Calculated properties

Crystal	Space group	System	Theory	Remark	Result
CsNaTiO$_{3}$	#63	vanadium substituting for titanium, 1 in every 8 substituted	hybrid DFT (HSE06)	-	calculated largest energy gap near the Fermi level 3.672 eV; calculated energy of the lowest unoccupied state relative to the highest occupied state 3.672 eV; total spin magnetic moment of the cell 1 μB; maximum local spin moment 0.783 μB
NbMnFeAl	#216	-	DFT (r2SCAN)	-	density of states N(E) averaged over approximately E$_{F}$ ± 0.2 eV 0.789 states/eV per atom; ⟨v$_{F}$⟩ 2.574 10⁵ m/s; spin polarisation in the vicinity of the Fermi level -10.25 %; maximum local spin moment 2.930 μB
Fe$_{5}$Co$_{3}$Pt$_{8}$	#6	neutral vacancy on the platinum sublattice (V$_{\mathrm{Pt}}$) (site 6 of 8), 32 atoms per supercell	PBEsol+DMFT	-	largest screened d-shell local moment in the paramagnetic phase 2.722 μB; max. instantaneous d moment 2.910 μB
Pt$_{4}$In	#87	(100)-oriented surface, film 12.5 angstroms in thickness	DFT (PBEsol)	-	specific surface energy 1.81 J/m2
AgBiSb2Te4	I4/mmm	-	r2SCAN+D3(BJ)-ATM	-	formation energy per atom -0.05 eV atom⁻¹
Y3PS2	P-3m1	-	DFT (PBEsol)	-	C$_{33}$ 148.2 GPa; C$_{44}$ 85.20 GPa; Poisson's ratio (Voigt–Reuss–Hill average) 0.252; polycrystalline longitudinal sound velocity 6.080 km/s; aggregate shear-wave velocity V$_{S}$ 3.500 km/s; Debye temperature from elastic constants 420.3 K
Hf$_{3}$Zn$_{2}$	#123	(110)-oriented surface, film 4.6 angstroms in thickness	DFT (r2SCAN)	-	vacuum work function 4.22 eV
BaAuO$_{2}$	#166	(11$\bar{2}$0)-oriented surface, film 8.4 angstroms in thickness	SevenNet-l3i5 (machine-learned potential)	-	specific surface energy 0.40 J/m2
Ag$_{3}$Zn$_{3}$Ga$_{2}$	#12	(010)-oriented surface, film 8.5 angstroms in thickness	r2SCAN+SOC	-	vacuum work function 4.21 eV
Cu$_{2}$VSe$_{3}$S	#8	-	MS0	doubtful: it includes the strain energy of another functional's geometry	E$_{mix}$ (ref. Cu$_{2}$VS$_{4}$ and Cu$_{2}$VSe$_{4}$, both P$\bar{4}$2m) -1.988 meV per atom
Au5Sn	R32	V substituting for Sn, 1 in 4	hybrid DFT (HSE06)	-	density of states N(E) averaged over approximately E$_{F}$ ± 0.4 eV 0.256 states/eV per atom; spin polarisation in the vicinity of the Fermi level 3.64 %; total spin magnetic moment of the cell 2.608 μB; maximum local spin moment 2.475 μB
Sb$_{4}$SeTe$_{5}$	#44	(100)-oriented surface, film 4.3 angstroms in thickness	DFT (PBEsol)	doubtful	density of states N(E) averaged over approximately E$_{F}$ ± 0.2 eV 0.360 states/eV per atom
Cs$_{2}$IrClBr$_{5}$	#107	-	hybrid DFT (HSE06)	-	maximum local spin moment 0.673 μB
Ti4AuSbN2	P-6m2	neutral N vacancy, 32-atom cell	optB86b-vdW	-	density of states N(E) averaged over approximately E$_{F}$ ± 0.4 eV 0.741 states/eV per atom
KAg$_{3}$ZrS$_{4}$	#215	-	DFT (LDA)	-	orientationally averaged effective hole mass (harmonic average) 0.717 m_e
ScIrCoSn	F-43m	(110) surface, 8.9 Å film	hybrid DFT (HSE06)	-	calculated band-gap energy 0.00 eV